| Crystal | Symmetry | Method | Remark | Result |
|---|---|---|---|---|
| LaLi$_2$Te$_4$Y | No. 10 | r2SCAN+rVV10 shifted to the HSE06 gap | - | calculated offset of the absorption onset above the band gap 1.01 eV; lowest photon energy with direct absorption coefficient α$_{dir}$ ≥ 10 μm⁻¹ 2.68 eV; direct contribution to the absorption coefficient at 589 nm 0.064 per μm; ideal solar cell efficiency η (thickness L = 0.5 μm, direct absorption) 7.5 % |
| La3BiTe3 | R-3 | r2SCAN+rVV10 shifted to the HSE06 gap | - | calculated offset of the absorption onset above the band gap 0.09 eV; lowest photon energy with direct absorption coefficient α$_{dir}$ ≥ 10 μm⁻¹ 1.38 eV; direct contribution to the absorption coefficient at 589 nm 16 per μm; ideal solar cell efficiency η (thickness L = 0.5 μm, direct absorption) 25.9 % |
| CmH$_2$I | No. 166 | r2SCAN+rVV10 shifted to the HSE06 gap | - | calculated offset of the absorption onset above the band gap 0.55 eV; lowest photon energy with direct absorption coefficient α$_{dir}$ ≥ 10 μm⁻¹ 3.52 eV; direct contribution to the absorption coefficient at 589 nm 0.00 per μm; ideal solar cell efficiency η (thickness L = 0.5 μm, direct absorption) 3.2 % |
| BiFMgSr | No. 129 | r2SCAN+rVV10 shifted to the HSE06 gap | - | calculated offset of the absorption onset above the band gap 0.65 eV; lowest photon energy with direct absorption coefficient α$_{dir}$ ≥ 10 μm⁻¹ 2.68 eV; direct contribution to the absorption coefficient at 589 nm 1.6 per μm; ideal solar cell efficiency η (thickness L = 0.5 μm, direct absorption) 13.5 % |
| AgBi2O4 | P4/ncc | r2SCAN shifted to the HSE06 gap | - | calculated offset of the absorption onset above the band gap 0.18 eV; lowest photon energy with direct absorption coefficient α$_{dir}$ ≥ 10 μm⁻¹ 1.99 eV; direct contribution to the absorption coefficient at 589 nm 62 per μm; ideal solar cell efficiency η (thickness L = 0.5 μm, direct absorption) 15.6 % |
| La$_3$O$_{12}$RuSr$_3$Zn$_2$ | No. 8 | r2SCAN shifted to the HSE06 gap | - | calculated offset of the absorption onset above the band gap 0.43 eV; lowest photon energy with direct absorption coefficient α$_{dir}$ ≥ 10 μm⁻¹ 3.63 eV; direct contribution to the absorption coefficient at 589 nm 0.39 per μm; ideal solar cell efficiency η (thickness L = 0.5 μm, direct absorption) 14.3 % |
| MnCr2NbO8 | Cmmm | r2SCAN+U shifted to the HSE06 gap | - | calculated offset of the absorption onset above the band gap 0.01 eV; lowest photon energy with direct absorption coefficient α$_{dir}$ ≥ 10 μm⁻¹ 0.97 eV; direct contribution to the absorption coefficient at 589 nm 3.8 per μm; ideal solar cell efficiency η (thickness L = 0.5 μm, direct absorption) 30.9 % |
| AgLiTe$_3$U | No. 63 | r2SCAN+rVV10 shifted to the HSE06 gap | - | calculated offset of the absorption onset above the band gap 0.44 eV; lowest photon energy with direct absorption coefficient α$_{dir}$ ≥ 10 μm⁻¹ 1.83 eV; direct contribution to the absorption coefficient at 589 nm 15 per μm; ideal solar cell efficiency η (thickness L = 0.5 μm, direct absorption) 20.9 % |
| Ba3Ir2NbO9 | P63/mmc | r2SCAN shifted to the HSE06 gap | - | calculated offset of the absorption onset above the band gap 0.20 eV; lowest photon energy with direct absorption coefficient α$_{dir}$ ≥ 10 μm⁻¹ 1.58 eV; direct contribution to the absorption coefficient at 589 nm 7.3 per μm; ideal solar cell efficiency η (thickness L = 0.5 μm, direct absorption) 27.2 % |
| C15H6CuN7S | Pmn21 | r2SCAN+rVV10 shifted to the HSE06 gap | - | calculated offset of the absorption onset above the band gap 0.22 eV; lowest photon energy with direct absorption coefficient α$_{dir}$ ≥ 10 μm⁻¹ 2.41 eV; direct contribution to the absorption coefficient at 589 nm 2.7 per μm; ideal solar cell efficiency η (thickness L = 0.5 μm, direct absorption) 20.9 % |
| Cs4CdZnPb2 | C2/m | r2SCAN shifted to the HSE06 gap + SOC | - | calculated offset of the absorption onset above the band gap 0.24 eV; lowest photon energy with direct absorption coefficient α$_{dir}$ ≥ 10 μm⁻¹ 1.23 eV; direct contribution to the absorption coefficient at 589 nm 52 per μm; ideal solar cell efficiency η (thickness L = 0.5 μm, direct absorption) 17.9 % |
| K2MnCl5 | I4mm | r2SCAN+U+rVV10 shifted to the HSE06 gap | - | calculated offset of the absorption onset above the band gap 0.31 eV; lowest photon energy with direct absorption coefficient α$_{dir}$ ≥ 10 μm⁻¹ 2.18 eV; direct contribution to the absorption coefficient at 589 nm 0.00 per μm; ideal solar cell efficiency η (thickness L = 0.5 μm, direct absorption) 16.3 % |
| Bi$_3$O$_{10}$P$_2$ | No. 2 | r2SCAN shifted to the HSE06 gap | - | calculated offset of the absorption onset above the band gap 0.01 eV; lowest photon energy with direct absorption coefficient α$_{dir}$ ≥ 10 μm⁻¹ 1.23 eV; direct contribution to the absorption coefficient at 589 nm 19 per μm; ideal solar cell efficiency η (thickness L = 0.5 μm, direct absorption) 31.6 % |
| BiO$_3$Ra | No. 12 | r2SCAN shifted to the HSE06 gap | - | calculated offset of the absorption onset above the band gap 1.25 eV; lowest photon energy with direct absorption coefficient α$_{dir}$ ≥ 10 μm⁻¹ 1.71 eV; direct contribution to the absorption coefficient at 589 nm 47 per μm; ideal solar cell efficiency η (thickness L = 0.5 μm, direct absorption) 3.7 % |
| IrNaO$_4$Pt | No. 74 | r2SCAN shifted to the HSE06 gap | - | calculated offset of the absorption onset above the band gap 0.13 eV; lowest photon energy with direct absorption coefficient α$_{dir}$ ≥ 10 μm⁻¹ 2.42 eV; direct contribution to the absorption coefficient at 589 nm 1.4 per μm; ideal solar cell efficiency η (thickness L = 0.5 μm, direct absorption) 19.5 % |
| CaCu$_2$S$_4$Sn | No. 121 | r2SCAN shifted to the HSE06 gap | - | calculated offset of the absorption onset above the band gap 0.05 eV; lowest photon energy with direct absorption coefficient α$_{dir}$ ≥ 10 μm⁻¹ 2.69 eV; direct contribution to the absorption coefficient at 589 nm 3.5 per μm; ideal solar cell efficiency η (thickness L = 0.5 μm, direct absorption) 23.8 % |
| Br$_4$I$_2$ReTl$_2$ | No. 12 | r2SCAN+rVV10 shifted to the HSE06 gap | - | calculated offset of the absorption onset above the band gap 0.34 eV; lowest photon energy with direct absorption coefficient α$_{dir}$ ≥ 10 μm⁻¹ 2.67 eV; direct contribution to the absorption coefficient at 589 nm 0.00 per μm; ideal solar cell efficiency η (thickness L = 0.5 μm, direct absorption) 10.1 % |
| ordered RbSnSb$_{0.5}$P$_{0.5}$ | No. 156 | r2SCAN shifted to the HSE06 gap + SOC | - | calculated offset of the absorption onset above the band gap 0.27 eV; lowest photon energy with direct absorption coefficient α$_{dir}$ ≥ 10 μm⁻¹ 2.07 eV; direct contribution to the absorption coefficient at 589 nm 11 per μm; ideal solar cell efficiency η (thickness L = 0.5 μm, direct absorption) 7.9 % |
| Tl2U2Se5 | Cmce | r2SCAN+rVV10 shifted to the HSE06 gap | - | calculated offset of the absorption onset above the band gap 0.32 eV; lowest photon energy with direct absorption coefficient α$_{dir}$ ≥ 10 μm⁻¹ 1.85 eV; direct contribution to the absorption coefficient at 589 nm 19 per μm; ideal solar cell efficiency η (thickness L = 0.5 μm, direct absorption) 23.7 % |
| As$_2$Co | No. 61 | r2SCAN shifted to the HSE06 gap | - | calculated offset of the absorption onset above the band gap 0.30 eV; lowest photon energy with direct absorption coefficient α$_{dir}$ ≥ 10 μm⁻¹ 1.46 eV; direct contribution to the absorption coefficient at 589 nm 37 per μm; ideal solar cell efficiency η (thickness L = 0.5 μm, direct absorption) 24.6 % |
| ZnMnO3 | Pnma | r2SCAN+U shifted to the HSE06 gap | - | calculated offset of the absorption onset above the band gap 0.33 eV; lowest photon energy with direct absorption coefficient α$_{dir}$ ≥ 10 μm⁻¹ 2.82 eV; direct contribution to the absorption coefficient at 589 nm 0.00 per μm; ideal solar cell efficiency η (thickness L = 0.5 μm, direct absorption) 12.7 % |
| Cs2Pm2HfTe6 | C2/m | r2SCAN+rVV10 shifted to the HSE06 gap | 4f levels left out | calculated offset of the absorption onset above the band gap 0.72 eV; lowest photon energy with direct absorption coefficient α$_{dir}$ ≥ 10 μm⁻¹ 2.34 eV; direct contribution to the absorption coefficient at 589 nm 0.00 per μm; ideal solar cell efficiency η (thickness L = 0.5 μm, direct absorption) 11.5 % |
| Ca$_6$OSi$_2$ | No. 14 | r2SCAN shifted to the HSE06 gap | - | calculated offset of the absorption onset above the band gap 0.45 eV; lowest photon energy with direct absorption coefficient α$_{dir}$ ≥ 10 μm⁻¹ 1.36 eV; direct contribution to the absorption coefficient at 589 nm 30 per μm; ideal solar cell efficiency η (thickness L = 0.5 μm, direct absorption) 17.6 % |
| LiPaRbS$_3$ | No. 63 | r2SCAN+rVV10 shifted to the HSE06 gap | - | calculated offset of the absorption onset above the band gap 0.03 eV; lowest photon energy with direct absorption coefficient α$_{dir}$ ≥ 10 μm⁻¹ 4.94 eV; direct contribution to the absorption coefficient at 589 nm 0.00 per μm; ideal solar cell efficiency η (thickness L = 0.5 μm, direct absorption) 11.9 % |
| Li6Co2O7 | P-1 | r2SCAN+U shifted to the HSE06 gap | - | calculated offset of the absorption onset above the band gap 0.11 eV; lowest photon energy with direct absorption coefficient α$_{dir}$ ≥ 10 μm⁻¹ 2.63 eV; direct contribution to the absorption coefficient at 589 nm 0.00 per μm; ideal solar cell efficiency η (thickness L = 0.5 μm, direct absorption) 12.1 % |
| AgPdCl4 | P-1 | r2SCAN+rVV10 shifted to the HSE06 gap | - | calculated offset of the absorption onset above the band gap 0.11 eV; lowest photon energy with direct absorption coefficient α$_{dir}$ ≥ 10 μm⁻¹ 1.48 eV; direct contribution to the absorption coefficient at 589 nm 17 per μm; ideal solar cell efficiency η (thickness L = 0.5 μm, direct absorption) 30.3 % |
| stannite Cu$_2$GeS$_4$Zn | No. 121 | r2SCAN shifted to the HSE06 gap | - | calculated offset of the absorption onset above the band gap 0.04 eV; lowest photon energy with direct absorption coefficient α$_{dir}$ ≥ 10 μm⁻¹ 2.53 eV; direct contribution to the absorption coefficient at 589 nm 4.3 per μm; ideal solar cell efficiency η (thickness L = 0.5 μm, direct absorption) 27.7 % |
| Ba$_3$GeSe$_4$ | No. 6 | r2SCAN+rVV10 shifted to the HSE06 gap | - | calculated offset of the absorption onset above the band gap 0.03 eV; lowest photon energy with direct absorption coefficient α$_{dir}$ ≥ 10 μm⁻¹ 1.99 eV; ideal solar cell efficiency η (thickness L = 0.5 μm, direct absorption) 29.8 % |
| CrPaTe4 | C2/m | r2SCAN+rVV10 shifted to the HSE06 gap | - | calculated offset of the absorption onset above the band gap 0.11 eV; lowest photon energy with direct absorption coefficient α$_{dir}$ ≥ 10 μm⁻¹ 1.63 eV; direct contribution to the absorption coefficient at 589 nm 27 per μm; ideal solar cell efficiency η (thickness L = 0.5 μm, direct absorption) 29.7 % |
| CuHfLiSe$_3$ | No. 11 | r2SCAN shifted to the HSE06 gap | - | calculated offset of the absorption onset above the band gap 0.68 eV; lowest photon energy with direct absorption coefficient α$_{dir}$ ≥ 10 μm⁻¹ 2.61 eV; direct contribution to the absorption coefficient at 589 nm 4.5 per μm; ideal solar cell efficiency η (thickness L = 0.5 μm, direct absorption) 16.6 % |
| AgAsF$_7$ | No. 62 | r2SCAN shifted to the HSE06 gap | - | calculated offset of the absorption onset above the band gap 0.07 eV; lowest photon energy with direct absorption coefficient α$_{dir}$ ≥ 10 μm⁻¹ 3.03 eV; direct contribution to the absorption coefficient at 589 nm 0.00 per μm; ideal solar cell efficiency η (thickness L = 0.5 μm, direct absorption) 4.1 % |
| Rb2RaCd2O4 | C2/m | r2SCAN shifted to the HSE06 gap | - | calculated offset of the absorption onset above the band gap 0.21 eV; lowest photon energy with direct absorption coefficient α$_{dir}$ ≥ 10 μm⁻¹ 3.78 eV; direct contribution to the absorption coefficient at 589 nm 0.00 per μm; ideal solar cell efficiency η (thickness L = 0.5 μm, direct absorption) 8.2 % |